DFT results

With r²SCAN, we obtain for germanium diffusing by the vacancy mechanism in Ti2N (dititanium nitride) [P42/mnm, #136] (on Ti's site, paired with a vacancy of Ti) a magnetic moment of Ge in the lowest-energy state of 0.0 μB, a relaxation volume Ω_rel of the lowest-energy state of 0.1 Å3, a d_min(Ge-Ti) in the lowest-energy configuration of 2.47 Å and a d_min(Ge-N) in the lowest-energy configuration of 2.97 Å.